tetragonal Pd4LaSrGe4 (space group P4/mmm), 1 + 1 superlattice
functional: LAK
remark: doubtful: it includes the strain energy of another functional's geometry
ΔHf: -0.70 eV/atom

hcp niobium metal (space group P6_3/mmc)
functional: LDA
electronic DOS in a window of about ±0.4 eV centered on the Fermi energy: 1.373 states/eV per atom

tetragonal InTlCu2S4 (space group I-4)
functional: PET-OMat-S (machine-learned potential)
ΔHf: -0.36 eV/atom

monoclinic Sn2ZnMgSe4 (space group Pm), 1 + 1 superlattice
functional: SevenNet-l3i5 (machine-learned potential)
VRH shear modulus G: 8.36 GPa
VRH Young's modulus: 22.27 GPa